First-principles data

According to LAK with a full core hole on r2SCAN geometries, an O atom (neighbours Ga at 1.86 Å (which has 4 O), Ga at 1.95 Å (5 O), In at 2.13 Å (6 O)) in amorphous In-Ga oxide (In:Ga = 1:2) (defect-free, quenched sample 3, 1 eV broadening, energy scale calibrated to ZnO's measured peak) (remark: not checked against measurements; a learned potential made the glass) has an O K-edge absorption intensity at the top of peak 1 of 5 (as a cross section) of 1.06 Mb, an O K-edge XAS intensity at the top of peak 2 of 5 (as a cross section) of 0.61 Mb, an O K-edge absorption cross section at the 3rd of 5 peaks of 0.80 Mb, an oxygen K-edge X-ray absorption cross section at peak 4 of 5 of 0.45 Mb and an oxygen K-edge X-ray absorption cross section at peak 5 of 5 of 0.46 Mb. According to r2SCAN with a full core hole, an O atom (neighbours In at 2.09 Å (which has 5 O), In at 2.09 Å (5 O), Ga at 2.09 Å (6 O)) in amorphous 2:3:1 indium-gallium-zinc oxide (defect-free, melt-quenched sample 4, broadened by 1 eV, energy scale aligned to the experimental peak of ZnO) (remark: not checked against measurements; a learned potential made the glass) has an O K-edge absorption intensity at the top of peak 1 of 5 (as a cross section) of 0.77 Mb, an O K-edge XAS intensity at the top of peak 2 of 5 (as a cross section) of 1.03 Mb, an O K-edge absorption cross section at the 3rd of 5 peaks of 0.62 Mb, an oxygen K-edge X-ray absorption cross section at peak 4 of 5 of 0.60 Mb and an oxygen K-edge X-ray absorption cross section at peak 5 of 5 of 0.42 Mb.